[r2SCAN meta-GGA] Au2IrCr in P4/mmm: volume = 15.7 Å^3/atom
[OFR2] NiCo7Ti4 in P2/m, at 20 GPa: volume = 10.9 Å^3/atom
[DFT (PBEsol)] Sn7STe6 in R-3m: volume = 29.9 Å^3/atom
[DFT (PBEsol)] Al4PAs2Sb in I-4: volume = 23.6 Å^3/atom
[PET-OMAD-S (machine-learned potential)] Ta2Si in I4/mcm, -2.4% biaxial strain in the (110) plane: volume = 15.3 Å^3/atom
[r2SCAN+D3(BJ)] PCl3 in P63, at 1 GPa: volume = 26.6 Å^3/atom
[DFT (PBEsol)] Ag3Rh3Mo2 in Amm2: volume = 15.0 Å^3/atom
[MS0] AgLuMg2 in F-43m: volume = 21.1 Å^3/atom